Q: What does HSE06 give for monoclinic Pb₂Cd₂S₃Te (Pm, #6) (+4.5% [010] uniaxial strain)?
A: The computed E_gap is 1.78 eV.

Q: What does BLYP give for WMoTaC3 (P-6)?
A: The DOS within ~0.2 eV of EF is 0.388 states/eV per atom.